Calculated properties

rhombohedral LaFe3B4O12 [R32], at T = 600 K | r2SCAN+U | phonon thermal conductivity (κph) 2.3 W/m-K | κL (isotopically pure) 2.3 W/m-K | lattice thermal conductivity κL for 100 nm grains 2.2 W/m-K | lattice thermal diffusivity 0.67 mm²/s | constant-volume heat capacity 3.42 MJ/(m³ K) | heat-capacity-weighted mean anharmonic linewidth relative to frequency (%) 4.6
K2Te [Fm-3m] | r2SCAN and r2SCAN+rVV10 | highest polar LO phonon frequency 144 cm-1